Crystal  Space group  Case  Method  Remark  Calculated smallest direct gap [eV]
CClP  I4mm  -  MVS  -  4.210
CdRbSbCl<sub>6</sub>  P312  +1.2% equibiaxial strain in (0001)  ωB97X  -  8.771
K2CuAuCl6  I4/mmm  +0.5% biaxial strain in the (001) plane  hybrid DFT (HSE06)  doubtful: the step to a band edge, which was taken from another method's bands, may not hold here  1.098
MgCaRb<sub>2</sub>Sb<sub>2</sub>  P-4m2  -0.5% uniaxial deformation along [001]  GW (G₀W₀@PBEsol)  -  1.881